formula  system  functional  remark  result
adsorbate-free GaSb(110)  recoil ejection of Ga from the surface, Ga atom 0.77 Å below the topmost atom, with 3 Ga-Sb bonds to the surface, recoil along the outward surface normal, 1.58 nm² cell, 0 K  r²SCAN molecular dynamics  not checked against measurements  threshold recoil energy 5.23 eV; Eth(recoil)/E_removal(frozen atoms) 1.08
diamond(100)-(2×1), with one H on each dimer atom  recoil ejection of CH from the surface, whole CH group kicked along the outward surface normal, 3 C–C bonds to the surface, group's C atom 1.01 Å below the topmost atom, 1.01 nm² cell, 0 K  r²SCAN molecular dynamics  this method missed its lab check on differences between elements' cohesive energies; the threshold for a recoil of one of its atoms alone could be quite different  threshold recoil energy 15.3 eV; Eth(recoil)/E_removal(frozen atoms) 1.32
adsorbate-free VN(100)  recoil ejection of N from the surface, N atom 0.09 Å below the topmost atom, with 5 N-V bonds to the surface, recoil along the outward surface normal, 0.67 nm² cell, 0 K  r²SCAN molecular dynamics  not checked against measurements; r2SCAN probably overstates the slab's magnetism  threshold recoil energy 7.88 eV; Eth(recoil)/E_removal(frozen atoms) 1.10
clean Mo(100) surface after addition of 2.5 S/nm²  recoil ejection of Mo from the surface, outward normal recoil of Mo (9 Mo-Mo, 1 Mo-S surface bonds, depth 0.98 Å below the top atom), cell area 0.79 nm², 0 K  r²SCAN molecular dynamics  this method missed its lab check on differences between elements' cohesive energies  threshold recoil energy 6.86 eV; Eth(recoil)/E_removal(frozen atoms) 1.04
aminated monoclinic HfO₂(001) with 3.8 bridging NH₂ and 3.8 bridging OH per nm²  recoil ejection of Hf(NH2) from the surface, kick along the outward normal to the entire Hf(NH₂) group with the ligands it shares with neighbours, 5 Hf–O and 1 N–Hf surface bonds, Hf 2.15 Å beneath the top atom, cell area 1.06 nm², 0 K  r²SCAN molecular dynamics  not checked against measurements; may be off, as the trajectory didn't conserve energy well; it passes close to another atom; the threshold for a recoil of one of its atoms alone could be quite different  threshold recoil energy at which the Hf leaves as HfO(NH₂)(OH) 14.4 eV
Si(100)-(2×1), with one H on each dimer atom, then modified (H replaced by I: 6.8 per nm²)  recoil ejection of I from the surface, kick along the outward normal to the I atom, which has 1 I-Si bond to the surface and is outermost, 1.18 nm² cell at 0 K  r²SCAN molecular dynamics  this method missed its lab check on differences between elements' cohesive energies  threshold recoil energy 3.57 eV; Eth(recoil)/E_removal(frozen atoms) 1.30
initially bare W(110), then modified (added F: 7.1 per nm²)  recoil ejection of WF from the surface, kick along the outward normal to the group WF as a whole with ligands that it shared with its neighbours, which has 10 W-W, 1 W-F and 1 F-W bonds to the surface and whose W lies 1.55 Å below the highest atom, 0.85 nm² cell at 0 K  r²SCAN molecular dynamics  this method missed its lab check on differences between elements' cohesive energies; it probably has to squeeze past another atom; the threshold for a recoil of one of its atoms alone could be quite different  threshold recoil energy 11.7 eV; Eth(recoil)/E_removal(frozen atoms) 1.19
α-cristobalite SiO2(101) with 4.9 F per nm², then modified (added HF: 0.6 per nm²)  recoil ejection of SiF(OH) from the surface, kick along the outward normal to the group SiF(OH) as a whole, which has 2 Si-O bonds to the surface and whose Si lies 1.47 Å below the highest atom, 1.63 nm² cell at 0 K  r²SCAN molecular dynamics  not checked against measurements; the threshold for a recoil of one of its atoms alone could be quite different  threshold recoil energy at which the Si leaves as SiFO(OH) 16.5 eV